Calculated properties

r²SCAN+rVV10 run on (2×1)-reconstructed Si0.5Ge0.5(100) surface with each dimer atom capped by a single H, band of the wag of CH2 bonded to C and N (3 modes per cell) at the reacting site after the step Si-H* + Hf(NEtMe)4 → Si-Hf(NEtMe)3* + HNEtMe, supercell cross-section 1.2 nm² (remark: one random arrangement of the alloy; the product may have lower forms) finished: contribution of the assigned motion to the band = 70 %
r²SCAN+rVV10 run on α-cristobalite SiO2(101) surface with 4.9 single silanol groups per nm², band of the bend of OH bonded to Si (the higher in wavenumber of 2 such; one mode per cell) at the reacting site after the step Ge-O-H* + Hf(NMe2)4 → Ge-O-Hf(NMe2)3* + HNMe2 (earlier: GeCl4 binds at O-H and loses Cl as HCl, then H2O replaces the grafted group's Cl with OH, releasing HCl (three times)), supercell cross-section 1.6 nm² (remark: the product may have lower forms) finished: contribution of the assigned motion to the band = 68 %
r²SCAN+rVV10 run on pristine Mo(110) slab, band of the rock of CH3 bonded to Si (mixed with the rock of CH3 bonded to Mo and Si; the higher in wavenumber of 2 such; one mode per cell) at the reacting site after the step SiHMe3 → SiMe3* + H*, supercell cross-section 1.1 nm² (remark: the product may have lower forms) finished: contribution of the assigned motion to the band = 59 %
r²SCAN+rVV10 run on bare Ru(0001), band of the up-and-down vibration of H bonded to three Ru (mixed with the in-plane vibration of H bonded to three Ru; one mode per cell) at the reacting site after the step BH3 → BH2* + H*, 1.0 nm² cell (remark: the product may have lower forms) finished: contribution of the assigned motion to the band = 79 %
r²SCAN+rVV10 run on hydroxylated α-Al2O3(0001), with 15.3 bridging OH per nm², band of the bend of CH bonded to two C and Ru (mixed with the C-C stretch of CH bonded to two C and Ru; the 3rd highest in wavenumber of 5 such; 2 modes per cell) at the reacting site after the step O-H* + RuCp2 → O-Ru(C5H5)* + CpH, 1.4 nm² cell (remark: the product may have lower forms) finished: contribution of the assigned motion to the band = 54 %
r²SCAN+rVV10 run on β-Si3N4(0001) with 6.0 NH2 and 6.0 NH per nm², band of the rock of NH2 bonded to Si (the 3rd highest in wavenumber of 3 such; one mode per cell) at the reacting site after the step N-H* + Hf(NEtMe)4 → N-Hf(NEtMe)3* + HNEtMe, 1.5 nm² cell (remark: the product may have lower forms) finished: contribution of the assigned motion to the band = 67 %